Calculated properties

At the SevenNet-l3i5 (machine-learned potential) level, CdZnO2 (P3m1) shows a heat of formation of -1.18 eV atom⁻¹.